Computed values

- Y₃Rh₈Bi in R3m, No. 160: r2SCAN L* 83, CIELAB a* 1, CIELAB yellow-blue coordinate b* 6, chroma in the CIE L*a*b* colour space 6
- Nd₃BiO₄Cl₄ in Pmm2, No. 25: HSE06 (remark: 4f levels left out) calculated band gap 4.93 eV
- Nd₃NiAlS₇ in P6₃, No. 173: r2SCAN stiffness matrix element C11 108 GPa, stiffness matrix element C12 33.6 GPa, stiffness matrix element C13 51.0 GPa, stiffness matrix element C33 88.8 GPa, stiffness matrix element C44 37.7 GPa
- wurtzite HgTe: r2SCAN+rVV10 NN Hg–Te separation 2.83 Å
- K3Er2YSe6 in C2/m: r2SCAN+rVV10 (remark: 4f levels left out) energy above hull (E_hull) 0.0 meV per atom, mass density 5.00 g/cm³
- TiS in Pnma, No. 62: r2SCAN 3d orbital population per Ti atom (occupied states) 3.0, occupied Ti 3d band centre relative to EF -2.49 eV, 3p orbital population per S atom (occupied states) 4.6, occupied S 3p band centre relative to EF -5.33 eV
- YMgGaSn in Pmmm, No. 47: r2SCAN bare intraband plasma frequency ħω_p 5.90 eV, minimum unscreened plasma energy over polarizations 5.75 eV, energy of the lowest-lying plasmon 13.68 eV, plasmonic quality factor −ε1/ε2 at 633 nm 0.43, solar absorptivity of the opaque material 33 %, visible light transmittance of a 10 nm film 21 %
- BaSrPd₂Al₄ in Amm2, No. 38: r2SCAN average Bader charge of Ba 1.16 e, average Bader charge of Sr 1.36 e, average Bader charge of Pd -2.93 e, average Bader charge of Al 0.84 e
- MnNiCuGa in F4̄3m, No. 216: r2SCAN Mn magnetic moment 3.72 μ_B, Ni magnetic moment 0.33 μ_B, Cu magnetic moment 0.06 μ_B, Ga magnetic moment -0.05 μ_B
- MgRhAl₁₁ in C2/m, No. 12: r2SCAN NN Rh–Al separation 2.57 Å, nearest-neighbour spacing d(Al–Al) 2.59 Å, NN Mg–Al separation 3.19 Å
- HfNiRhPd in Pmmm: r2SCAN 4d orbital population per Pd atom (occupied states) 9.2, occupied Pd 4d band centre relative to EF -3.67 eV
- Sr₄Au₃Al in Pmm2, No. 25: r2SCAN reflectance dip wavelength 420 nm, dip reflectivity R_dip 35 %
- Ba₃CuPtO₆ in C2/c, No. 15: r2SCAN+U maximum sphere-projected spin moment 0.65 μ_B
- CuZn₂Ga in Cmcm, No. 63: r2SCAN ρλ figure of merit along the worst transport axis 16.7 ×10⁻¹⁶ Ω m²
- C₁₄H₉ClF₂O₂S in P1̄, No. 2: r2SCAN+rVV10 shifted to the HSE06 gap photon energy hν at the 1 per micron onset of direct absorption 4.55 eV, calculated optical absorption onset relative to Eg 0.21 eV, photon energy hν at the 10 per micron onset of direct absorption 4.70 eV, α_direct at λ = 589 nm 0.00 per μm, photovoltaic efficiency limit of a 0.5 μm film from direct optical transitions 0.0 %
- BaCd₂Ti₂O₇ in Imm2, No. 44: r2SCAN 5p orbital population per Ba atom (occupied states) 5.9, Ba 5p-band center vs. VBM (occupied states) -10.76 eV, 4d orbital population per Cd atom (occupied states) 9.9, Cd 4d-band center vs. VBM (occupied states) -7.05 eV, 3d orbital population per Ti atom (occupied states) 2.0, Ti 3d-band center vs. VBM (occupied states) -3.26 eV